First-principles data

hexagonal Al3 N1 Zr5 [P6₃/mcm] by r2SCAN meta-GGA → states at the Fermi level 0.62 per eV per atom
CuNb2Te4 [Pm] by r2SCAN meta-GGA → states at the Fermi level 0.44 per eV per atom
monoclinic La7 P12 Pd17 [C2/m] by r2SCAN meta-GGA → states at the Fermi level 0.47 per eV per atom
monoclinic Ir1 La2 Pd1 [P2₁/m] by r2SCAN meta-GGA → states at the Fermi level 0.54 per eV per atom
tetragonal Ba1 Ge6 Ir4 [I4̄2m] by r2SCAN meta-GGA → states at the Fermi level 0.19 per eV per atom
tetragonal C1 Ni2 Rh1 Zn1 [P4/mmm] by r2SCAN meta-GGA → states at the Fermi level 0.71 per eV per atom
CePa8 [I4/mmm] by r2SCAN meta-GGA → states at the Fermi level 1.68 per eV per atom
cubic Al1 Ba1 Ni1 [P2₁3] by r2SCAN meta-GGA → states at the Fermi level 0.73 per eV per atom
monoclinic Bi3 La4 Sb1 [P2/c] by r²SCAN+rVV10 → states at the Fermi level 0.073 per eV per atom
orthorhombic Al1 Ni2 Y1 [Pmmn] by r2SCAN meta-GGA → states at the Fermi level 0.61 per eV per atom
orthorhombic Rh1 Zn1 Zr1 [Cmcm] by r2SCAN meta-GGA → states at the Fermi level 0.47 per eV per atom
hexagonal B1 Nd1 Pt2 [P6₂22] by r2SCAN meta-GGA → states at the Fermi level 0.25 per eV per atom